When ruthenium (Ru) [Fm-3m] (in tension along [211], other stresses relaxed) is calculated with PBEsol, the true tensile stress at 1% strain is 5.06 GPa, the true tensile stress at 2.5% strain is 12.1 GPa and the true tensile stress at 5% strain is 22.5 GPa.
When cadmium selenide (CdSe) [P6_3mc] (wurtzite structure, in tension along [10-10], other stresses relaxed) is calculated with RPBE, the true tensile stress at 1% strain is 0.40 GPa, the true tensile stress at 2.5% strain is 1.02 GPa, the true tensile stress at 5% strain is 2.05 GPa, the true tensile stress at 7.5% strain is 3.03 GPa, the true tensile stress at 10% strain is 3.90 GPa and the true tensile stress at 12.5% strain is 4.59 GPa.
We ran r2SCAN on hafnium disilicide (HfSi2) [Cmcm] (C49 structure, axes c < a < b, in tension along [001], other stresses relaxed) (remark: past the first instability in r2SCAN) and found that its true tensile stress at 26.2% strain is 28.1 GPa.
When Ti2N [P42/mnm] (anti-rutile-type structure, in tension along [100], other stresses relaxed) is calculated with r2SCAN, the true tensile stress at 30% strain is 30.1 GPa, the true tensile stress at 32.5% strain is 30.0 GPa, the true tensile stress at 35% strain is 29.7 GPa and the true tensile stress at 37.5% strain is 29.4 GPa.
When RuSi [Pm-3m] (under a constant hydrostatic tension of 2 GPa, in tension along [111], other stresses relaxed, stress and strain counted from the hydrostatic state) is calculated with RPBE (remark: past the first instability in r2SCAN), the true tensile stress at 37.5% strain is 17.5 GPa, the true tensile stress at 40% strain is 17.4 GPa, the true tensile stress at 42.5% strain is 17.3 GPa and the true tensile stress at 45% strain is 16.9 GPa.
When zinc oxide (ZnO) [P6_3mc] (wurtzite structure, in uniaxial strain normal to (11-20), lateral lattice held) is calculated with PBEsol (remark: past the first instability in r2SCAN), the true tensile stress at 21% strain is 26.3 GPa, the true tensile stress at 24% strain is 26.2 GPa and the true tensile stress at 27% strain is 25.4 GPa.
When BeCu [Pm-3m] (in tension along [111], other stresses relaxed) is calculated with PBEsol (remark: past the first instability in r2SCAN), the true tensile stress at 12.5% strain is 23.1 GPa, the true tensile stress at 15% strain is 25.0 GPa, the true tensile stress at 17.5% strain is 26.3 GPa, the true tensile stress at 20% strain is 27.0 GPa, the true tensile stress at 22.5% strain is 27.4 GPa and the true tensile stress at 25% strain is 27.4 GPa.
When a periodically ordered alloy containing 1 Al_Ti per 8 Ti lattice sites in titanium nitride (TiN) [Fm-3m] (neutral Ti7AlN8 cell of symmetry Fm-3m, in tension along [100], other stresses relaxed) is calculated with RPBE, the true tensile stress at 1% strain is 4.46 GPa, the true tensile stress at 2.5% strain is 10.1 GPa, the true tensile stress at 5% strain is 17.4 GPa, the true tensile stress at 7.5% strain is 22.6 GPa, the true tensile stress at 10% strain is 26.0 GPa and the true tensile stress at 12.5% strain is 27.5 GPa.
When a periodically ordered alloy containing 1 Sn_Al per 8 Al lattice sites in aluminum nitride (AlN) [P6_3mc] (wurtzite structure, neutral Al7SnN8 cell of symmetry Cm, in tension along [0001], other stresses relaxed) is calculated with r2SCAN (remark: the cell distorts with no load, and only one orientation of that was followed), the true tensile stress at 11.9% strain is 29.5 GPa and the true tensile stress at 12.5% strain is 29.2 GPa.
When magnesium aluminate (MgAl2O4) [Fd-3m] (spinel structure, in tension along [100], other stresses relaxed) is calculated with PBEsol, the true tensile stress at 1% strain is 1.59 GPa, the true tensile stress at 2.5% strain is 4.06 GPa, the true tensile stress at 5% strain is 8.29 GPa, the true tensile stress at 7.5% strain is 12.5 GPa, the true tensile stress at 10% strain is 16.2 GPa and the true tensile stress at 12.5% strain is 19.4 GPa.